First-principles data

Within r2SCAN meta-GGA, a Ge-on-Zr substitution (Ge_Zr) in monoclinic ZrO2 (charge 0, atom: O with 1 Ge at 1.86 Å and 2 Zr at 2.08 to 2.19 Å, 1.9 Å from the defect) is found to have a ground-state Bader charge of O of -1.30 e and a shift in the QTAIM atomic charge of O from its value in the defect-free crystal of 0.00 e.

An O atom (bonded to 1 Ga and 2 Zn at 1.83 to 1.95 Å) (the lower in coupling of 2 such) in amorphous InGaZnO4 (cooled at 3 K/ps) (defect-free, quenched sample 2) was studied in HSE06 on r2SCAN geometries (remark: such values missed their lab check; a learned potential made the glass), where its C_Q(¹⁷O) equals 4.98 MHz.